Calculated properties

r2SCAN, harmonic run on Nb2Se (space group C2/m) finished: lowest zone-centre optical mode frequency calculated with r2SCAN (negative if imaginary) = 43 cm-1, ω_max(Γ) (r2SCAN, no LO-TO splitting) = 257 cm-1, softest cell-doubling zone-boundary phonon in r2SCAN (imaginary frequencies given as negative) = 19 cm-1, r2SCAN most negative phonon frequency (0 if no imaginary modes) = 0 cm-1, upper limit of the r2SCAN phonon spectrum = 258 cm-1, avg. phonon freq. (DFT, r2SCAN) = 171 cm-1
r²SCAN run on YNi2Zn3 (space group P6/mmm), (21-31)-oriented surface, spin-unpolarized finished: surface formation energy = 1.53 J m⁻²
r2SCAN+rVV10 run on CsC5 (space group C2/m) finished: volumetric mass density = 4.06 g/cm^3, energy above the convex hull of competing phases = 40 meV per atom, crystal binding energy relative to isolated atoms = 6.60 eV atom⁻¹, DOS at the Fermi level = 0.21 per eV per atom
HSE run on ScTi3Sn7SbO16 (space group P1) finished: calculated smallest direct gap = 1.98 eV